Calculated properties

Q: What does LAK on r2SCAN geometries give for a Zn atom (bonded to 4 O; 3.72 Å from the defect) at interstitial H (charge -1; as a hydroxyl; nearest metals Zn at 2.4 Å, Zn at 2.4 Å, Zn at 2.6 Å, Ga at 2.7 Å and Ga at 2.8 Å) in amorphous In-Ga-Zn oxide (In:Ga:Zn = 1:3:6) (remark: such values missed their lab check; a learned potential made the glass; metals trap two of the electrons, and in HSE06 such forms are almost never as stable as charge +1; includes a lasting rearrangement of the glass)?
A: The zinc-67 quadrupolar coupling C_Q is 33.3 MHz.